compound  functional  closest atomic contact across the interface [angstrom]  interfacial dipole energy [eV]
ScAs(100) deposited on AgAuF4(100)  r²SCAN+rVV10  1.85  -2.85
P63/mmc Dy(10-11) on F-43m BAs(110)  r²SCAN+rVV10  2.47  -1.72